Calculated properties

HSE06 ΔSCF on r²SCAN+rVV10 geometries predicts that an N atom (bonded to 3 C) of gaseous 2-dimethylaminoethanol (Hdmae) (isolated molecule) has a core-level N 1s binding energy (from the vacuum level, calibrated to one measured line) of 405.04 eV and a core-level N 1s binding-energy shift (relative to N bonded to 3 H in gaseous NH3) of -0.48 eV.
harmonic transition-state theory on rev-vdW-DF2 predicts that the Al(CH3)3Cl* fragmentation step giving Al(CH3)2Cl* + CH3* on an Al3Sc(111) slab with an Al/Sc mixed termination (remark: this method missed its lab check on barriers) has a log10 of the backward rate constant in s⁻¹ (300 °C, per site at unit coverages) of 3.4.
HSE06 ΔSCF gives an O atom (bonded to 3 Zr at 2.05 to 2.17 Å; 2.3 Å from the defect's centre; 0.8 Å into the amorphous ZrO2 from the interface) at interstitial H (charge -1; 0.1 Å into the amorphous Al2O3 from the interface) in a stack of a-ZrO2-coated a-Al2O3 (remark: atoms' shifts narrowly missed their lab check; one small model of the interface) a core-level O 1s binding-energy shift (relative to the same atom without the defect) of -0.12 eV.
LAK gives Rh7B3 [P6_3mc, #186] (structure optimized with r2SCAN) a product ρλ of resistivity and mean free path (constant mean free path, along a) of 13.9 ×10⁻¹⁶ Ω m², a product ρλ of resistivity and mean free path (constant mean free path, along c) of 15.9 ×10⁻¹⁶ Ω m² and a product ρλ of resistivity and mean free path (constant mean free path, from the conductivity's mean over directions) of 14.5 ×10⁻¹⁶ Ω m².
r2SCAN meta-GGA predicts that cleavage through a sheet of interstitial H in the (111) plane of Cu [Fm-3m] (36.17 H per nm² or 2 per primitive cell of the plane, neutral cell, cut between atomic planes 2.06 Å apart) (remark: the guests by themselves already part the crystal) has a rigid separation energy (rigidly separated, far apart) of 0.108 J/m².
r²SCAN+rVV10 gives one HF molecule in hydrogenated amorphous silicon carbide (SiC:H) with 42% H (modelled as Si40C44H60) (at one cell's bottleneck, centred 1.34 Å from the nearest atom of the undisturbed glass, closest contact H to H 1.24 Å) (remark: the glass is a bond-switching model) a length of the hop over the barrier of 2.9 Å, a largest net move of an atom of the glass in the hop over the barrier of 1.4 Å, a barrier of that single hop from its shallower side (at coarser settings) of 0.05 eV and a barrier of that single hop from its deeper side (at coarser settings) of 0.53 eV.
LAK + Landauer transport predicts that the Ru impurity in the Σ19 (116)[1-10] symmetric tilt boundary of bcc molybdenum (sitting substitutionally on Mo positions, solute excess counted as 1.63 solute atoms per nm²) (remark: the same calculation in r2SCAN missed its lab check on pure metals' clean boundaries; may not be converged) has a specific resistance added to the clean boundary's of -0.016 fΩ m², a specific resistance of 0.881 fΩ m², a mean electron reflection probability of 51.2 % and a Landauer conductance per area of 0.5810 ×10¹⁵ S/m².
collision-limit rate theory on r²SCAN-D4//ωB97X-D3(BJ) predicts that the gas-phase ligand-exchange reaction TiI4 + AlCl3 → TiClI3 + AlCl2I (remark: not checked against measurements; no saddle was found, and the real rate may be far lower) has a log10 of an upper bound on the rate constant in cm³ molecule⁻¹ s⁻¹ (100 °C, high-pressure limit) of -9.7, a log10 of an upper bound on the rate constant in cm³ molecule⁻¹ s⁻¹ (200 °C, high-pressure limit) of -9.7, a log10 of an upper bound on the rate constant in cm³ molecule⁻¹ s⁻¹ (300 °C, high-pressure limit) of -9.6 and a log10 of an upper bound on the rate constant in cm³ molecule⁻¹ s⁻¹ (400 °C, high-pressure limit) of -9.6.
ωB97X-D3(BJ) gives gaseous Mn(allyl)⁺ (sextet, cation of: (allyl)manganese) a shortest Mn-C distance (center to ligand) of 2.029 Å and a longest Mn-C distance (center to ligand) of 2.483 Å.
detailed balance with unit sticking on optB88-vdW//rev-vdW-DF2 predicts that SiHI3 on Co/Si-terminated CoSi(100) (remark: the same calculation in rev-vdW-DF2 missed its lab check on binding energies; an adsorbate has partly split; some starts fell apart, so it may be short-lived) has a log10 of the desorption rate constant in s⁻¹ (200 °C) of -12.2, a log10 of the desorption rate constant in s⁻¹ (300 °C) of -7.1 and a log10 of the desorption rate constant in s⁻¹ (400 °C) of -3.5.
rev-vdW-DF2//r²SCAN+rVV10 predicts that RuO4 adsorbed on a full inhibitor layer of C6H6 (bound by C6H6 → C6H6*; 2.5 per nm²) on bare ruthenium(0001) (A = 1.57 nm² per cell) (remark: not checked against measurements) has a molecular adsorption energy (negative if bound) of -1.54 eV.
PBE0-D3(BJ)/SMD//B3LYP-D4 gives the cleavage of the Si–Si bond in the Si cluster model Si(SiH3)(OH)2-SiH3 by aqueous NH2O⁻ (extra explicit waters: 3, etchant: 1 M, mechanism: associative) (remark: this method missed its lab check) a Gibbs energy barrier at 25 °C (largest rise from the reactants or any minimum reached first) of 39.4 kJ/mol and a log10 of the Eyring rate per bond in s⁻¹ (25 °C, 1 mol/L of etchant) of 5.9.